CrPt7 (space group I4/mmm), +3% uniaxial strain along [001] / N12 / density of states within about 0.2 eV of the Fermi level 1.469 states/eV per atom / spin polarisation near the Fermi level 29.96 % / largest spin moment on one atom 2.474 μB